DFT results

GGA-PBEsol predicts that Mn5MoC3 (Cm) has a density of 7.62 g/cm³, an energy above competing phases of 111 meV/atom and a states at Fermi level of 0.86 per eV per atom.
r2SCAN meta-GGA gives Zr4PtB6 (P-6m2) a density of 7.96 g/cm³, an energy above competing phases of 111 meV/atom, a cohesive energy of 6.94 eV/atom and a states at Fermi level of 0.38 per eV per atom.